DFT results

When La(Sr) in SrCuScSe3 (P21/m) (growth conditions giving the lowest defect formation energy) is calculated with r2SCAN with HSE06 band edges, the midgap formation energy is 0.33 eV.
We ran DFT-r2SCAN on a (0001)-oriented surface of Ti3NbAl2C2 (P3m1) (terminated by Ti over C, Ti, Al and Nb and, on the other side, terminated by Al over Ti, C and Nb) and found that its averaged surface energy E_surf is 2.20 J/m2 and its mean tensile surface stress averaged over in-plane directions is 1.9 N/m.
We ran r2SCAN+rVV10 with HSE06 band edges on Sn(Bi) in vacancy-ordered layered perovskite caesium bismuth bromide (growth conditions giving the lowest defect formation energy) and found that its midgap formation energy is 0.20 eV.
When V(Ba) in Ba3NF3 (P21/m) (2e (0.22, 0.25, 0.92), μi from equilibrium with the host's decomposition phases) is calculated with r2SCAN with HSE06 band edges (remark: further charges may be stable), the defect formation energy of the -1 charge state for EF at the valence band edge is 4.03 eV and the defect formation energy of the -2 charge state for EF at the valence band edge is 4.79 eV.
When a self-trapped hole in Er3CuSnS7 (P63) is calculated with DFT-r2SCAN, the trapping energy E_trap is 0.17 eV, the level position above the VBM is 0.55 eV, the lattice distortion energy is 0.38 eV and the hopping barrier is 0.07 eV.
When Ba vacancy in BaAl(BO3)F2 (P-62c) is calculated with r2SCAN with HSE06 band edges, the E_ZPL (electron capture, initial charge -1) is 6.03 eV, the dFC (electron capture, initial charge state -1) is 1.61 eV, the average phonon energy for electron capture in charge state -1 is 94 meV, the lower bound on the electron–phonon coupling strength (Huang–Rhys S) for electron capture at defect charge -1 is 17.2, the classical electron capture barrier for charge state -1 is 3.02 eV and the photoluminescence peak energy for radiative recombination of a conduction-band electron with the defect in charge state -1 is 4.41 eV.
We ran r2SCAN with HSE06 band edges on Al(Be) in antifluorite diberyllium carbide and found that its (+/0) charge transition level above the VBM is 1.89 eV and its (+/0) charge transition level below the CBM is 0.02 eV.
We ran DFT-HSE06 on Si on S's site in zinc-blende ZnS (F-43m) and found that its PL FWHM (300 K, hole capture, initial charge -1) is 0.38 eV.